## rubidium neodymium samarium sulfide (Rb2NdSmS4) [P2/m]
r²SCAN+rVV10 results
cell volume per atom: 28.6 A^3/atom

## Hf-Ni-Sn compound Hf5NiSn3 [P63/mcm]
r²SCAN results
interband imaginary permittivity ε″ at 0.5 eV: 65
interband imaginary permittivity ε″ at 0.75 eV: 34
interband imaginary permittivity ε″ at 1 eV: 30
interband imaginary permittivity ε″ at 1.25 eV: 21
interband imaginary permittivity ε″ at 1.5 eV: 16
interband imaginary permittivity ε″ at 2 eV: 15

## potassium strontium palladium oxide (K3Sr2PdO6) [C2/m]
HSE results
calculated lowest direct bandgap: 0.64 eV

## Y4CoSe3 [P2/c]
r²SCAN results
largest on-site spin moment (sphere-integrated): 0.91 μ_B

## Ti2FeNi [P4/mmm]
r²SCAN results
λ at the reflectance dip: 540 nm
reflectance at the dip minimum: 48 %

## barium zinc germanide (Ba3Zn2Ge2) [C2/m]
r²SCAN results
mean net atomic charge of Ba from Bader analysis: 1.17 e
mean net atomic charge of Zn from Bader analysis: -0.48 e
mean net atomic charge of Ge from Bader analysis: -1.27 e

## Ca-Pt-Cu-Ga compound Ca2Pt3CuGa4 [P-4m2]
r²SCAN results
Bader volume averaged over Ca sites: 13.7 Å³
Bader volume averaged over Pt sites: 26.8 Å³
Bader volume averaged over Cu sites: 16.1 Å³
Bader volume averaged over Ga sites: 15.4 Å³

## lithium copper fluoride (Li2Cu2F5) [P-1]
r²SCAN+U results
formation energy relative to the convex hull: 104 meV per atom
D_calc: 4.22 g/cm^3